Simulation summary

melt-quenched amorphous Si₈₉B₁₁ (2.267 g/cc); r2SCAN+rVV10 (remark: a learned potential made the glass); harmonic heat capacity (100 K): 0.306 J/(g K); harmonic heat capacity (150 K): 0.480 J/(g K); harmonic heat capacity (200 K): 0.609 J/(g K); harmonic heat capacity (250 K): 0.697 J/(g K); harmonic heat capacity (300 K): 0.758 J/(g K); harmonic heat capacity (400 K): 0.831 J/(g K)
amorphous As24Te76; a learned potential; density: 5.637 g/cm³; number density: 29.531 atoms/nm³; mean coordination: 2.557
melt-quenched amorphous 69.9HfO₂–22.7Ta₂O₅–7.4ZrO₂ (mol%); r2SCAN+rVV10 (remark: a learned potential made the glass); harmonic heat capacity (500 K): 0.336 J/(g K); harmonic heat capacity (600 K): 0.348 J/(g K)
melt-quenched amorphous Sb₄₅Ge₆Se₄₉; r2SCAN+rVV10 (remark: a learned potential made the glass; this method failed its lab check; its conductivities tend to be low); Allen-Feldman thermal conductivity at 300 K: 0.159 W/(m K); thermal diffusivity at 300 K: 0.121 mm²/s